DFT results

LDA gives Hf-doped wurtzite AlN with Hf on 6.25% of cation sites and charge-compensating vacancies on 2.08% of cation sites ((0001) film, +1% biaxial strain, one Al44Hf3N48 SQS) (remark: not checked against measurements) a static permittivity perpendicular to c (at fixed strain) of 8.73 and a static permittivity along c (at fixed strain) of 10.82. r2SCAN+rVV10 predicts that the wurtzite polymorph of ZnO with S substituting for 4.17 of every 100 anions (σ = 0, Zn48O46S2 supercell) (remark: not checked against measurements) has a static permittivity perpendicular to c (at fixed strain) of 8.85 and a static permittivity along c (at fixed strain) of 9.72.